Computed values

Within DSH, sulfur dioxide (P2₁, monoclinic) is found to have a computed smallest direct gap of 7.110 eV. Within r2SCAN, IrNTe (P2₁/c, monoclinic) (remark: doubtful: two programs disagree under PBEsol) is found to have a formation energy of 0.27 eV/atom. Within PBEsol, Ag₂HgSiS₂Te₂ (C2, monoclinic) is found to have a volume of 25.5 Å³/atom. MgCdO2 (Pmmn) was studied in HSE06, where its computed smallest direct gap equals 3.102 eV.